First-principles data

1. adsorbed OH on clean TiN(100), molecularly adsorbed at 0.86 per nm²: r2SCAN+rVV10 net Bader charge on the adsorbate -0.62 e, work function change on adsorption 0.26 eV, magnitude of the adsorbate's Hirshfeld spin moment 0.00 μB
2. CH3CH(CH3)CH2C(CH3)CH3 adsorbed on the Ru(10-15) surface: rev-vdW-DF2 net Bader charge on the adsorbate -0.10 e, work function change on adsorption (one adsorbate per 1.35 nm²) -0.96 eV, highest harmonic wavenumber of the adsorbate 3024 cm-1
3. NHN adsorbed on Mo(110): rev-vdW-DF2 net Bader charge on the adsorbate -1.27 e, work function change on adsorption (one adsorbate per 1.12 nm²) -0.27 eV, highest harmonic wavenumber of the adsorbate 3336 cm-1
4. PH3(ads) on a-SiO2, OH site density 4.1 /nm², molecularly adsorbed at 0.69 per nm²: r2SCAN+rVV10 (remark: one small patch, and a learned potential made the glass; the surface is metastable, as it has a lower form) net Bader charge on the adsorbate 0.07 e, vacuum level shift on adsorption -0.03 eV
5. CH3CH2CH2CH* on Al-terminated RuAl(100): rev-vdW-DF2 net Bader charge on the adsorbate -1.41 e, work function change on adsorption (one adsorbate per 1.07 nm²) 0.35 eV, highest harmonic wavenumber of the adsorbate 3001 cm-1
6. Ir(MeCp)(chd) adsorbed on Ir(111) precovered with 5.6 NH per nm², 1.61 nm² cell, chd: 1,3-cyclohexadiene: rev-vdW-DF2 (remark: the layer has a lower arrangement that the search missed; the search may have missed a lower arrangement of the layer) net Bader charge on the adsorbate -0.04 e, work function change on adsorption -0.08 eV, highest harmonic wavenumber of the adsorbate 3149 cm-1
7. AlCl3 adsorbate on hydroxylated α-phase Al2O3(1-102) with surface densities of 4.1 nm⁻² terminal OH and 4.1 nm⁻² bridging OH, molecularly adsorbed at 0.82 per nm²: r2SCAN+rVV10 (remark: partly dissociated, with a bond stretched by over 18%; a bond of the surface opens) net Bader charge on the adsorbate 0.02 e, vacuum level shift on adsorption 0.78 eV
8. CF3 adsorbed on bare Si(100), with buckled dimers (p(2×2)), coverage 0.85 per nm², intact: r2SCAN+rVV10 (remark: at best metastable, as a reacted form is lower in r2SCAN+rVV10) net Bader charge on the adsorbate -0.77 e, vacuum level shift on adsorption 0.27 eV, magnitude of the adsorbate's Hirshfeld spin moment 0.00 μB
9. Si-precovered (13.0 adatoms/nm²) mixed Ni/Si termination of NiSi(111) with one Cl adatom added, in-plane cell area 1.16 nm²: rev-vdW-DF2 net Bader charge on the adsorbate -0.75 e, work function change on adsorption 0.17 eV, highest harmonic wavenumber of the adsorbate 301 cm-1
10. PhSH adsorbed on β-Si3N4(0001) with 6.0 NH2 and 6.0 NH per nm², coverage 0.67 per nm², intact: r2SCAN+rVV10 net Bader charge on the adsorbate -0.02 e, vacuum level shift on adsorption 0.29 eV
11. Mo(HN(CH3)2)(N(CH3)2)3(NH) adsorbed on Mo/N-terminated β-Mo2N(001): rev-vdW-DF2 net Bader charge on the adsorbate -1.06 e, work function change on adsorption (one adsorbate per 1.62 nm²) -1.41 eV, highest harmonic wavenumber of the adsorbate 3345 cm-1
12. NH3 on the AlN(10-10) surface, terminated by F on the outermost Al and H on the outermost N, one per atom, molecularly adsorbed at 1.08 per nm²: r2SCAN+rVV10 net Bader charge on the adsorbate 0.06 e, vacuum level shift on adsorption -0.70 eV